r²SCAN+SOC gives tetragonal BiHfZn (P4/nmm) a DOS within ~0.2 eV of EF of 0.427 states/eV per atom.